DFT results

Na2Mg2NiGa4Al18Ti2O41 [No. 160]
functional: DFT (r2SCAN)
average volume per atom: 10.0 A^3/atom

trisodium orthovanadate (Na3VO4) [No. 121], (101) surface
functional: DFT (r2SCAN)
specific surface energy: 0.61 J m⁻²

Li3Ga7N8(001) slab [No. 26]
functional: DFT (r2SCAN)
remark: may be polar
specific surface energy: 0.90 J m⁻²

CoRhGa2 [No. 225], NSP calculation
functional: DFT (r2SCAN)
formation energy from the elements: -0.40 eV/atom

MgGe4Te2 [No. 166]
functional: r²SCAN+rVV10
average volume per atom: 26.2 A^3/atom

ordered SnSe0.75S0.25 [No. 166]
functional: r²SCAN+rVV10
shear modulus of elasticity: 17 GPa
E: 43 GPa

Zn2Si5O12 [No. 3]
functional: DFT (r2SCAN)
magnetization M: 0.00 Bohr magnetons per atom

Ca4PrTb3Al4Te16 [No. 1]
functional: hybrid DFT (HSE06)
remark: 4f levels left out
computed energy gap: 1.90 eV

Rb2SrB3CN2 [No. 5]
functional: DFT (PBEsol)
average volume per atom: 25.8 A^3/atom

Y12Hf11WN24 [No. 164]
functional: DFT (r2SCAN)
average volume per atom: 12.8 A^3/atom

Ge11O16 [No. 1]
functional: DFT (r2SCAN)
mass density: 5.52 g/cm^3
E_coh: 4.77 eV/atom

ordered Bi2Te0.5Se2.5 [No. 10]
functional: r²SCAN+rVV10
mass density: 7.52 g/cm^3
energy relative to the most stable decomposition products: 28 meV/atom
E_coh: 3.01 eV/atom